DFT results

We ran r2SCAN+rVV10 on a Pca2_1 ZrO<sub>2</sub> (001) slab in vacuum (6 cation layers) (polar c axis, F⁻ adsorption on the positive face and H⁺ adsorption on the negative face, 1 of each per 27 Å² surface cell) (remark: not checked against measurements; sensitive to the arrangement of H; the k-mesh can miss a band edge) and found that its IE (positive polar face) is 6.21 eV, its ionization potential (IP) of the negative polar face is 6.44 eV, its P+ surface electron affinity is 2.70 eV, its P− surface electron affinity is 2.92 eV and its calculated band-gap energy (counting any surface states) is 3.52 eV.

When a vacancy of O next to a vacancy of O in InGaZnO4 in P2/m (Ga and Zn ordered in rows, charge 0, on the O site with 2 Ga at 1.88 to 2.15 Å and 2 Zn at 1.97 Å) is calculated with DFT-r2SCAN (remark: such values missed their lab check), the mean initial-state O 1s binding energy shift of 4 atoms at 2.5 Å from the defect centre, relative to the pristine crystal is 0.15 eV, the mean initial-state O 1s binding energy shift of 2 atoms at 3.4 Å from the defect centre, relative to the pristine crystal is 0.05 eV and the mean initial-state O 1s binding energy shift of 4 atoms at 4.1 Å from the defect centre, relative to the pristine crystal is -0.01 eV.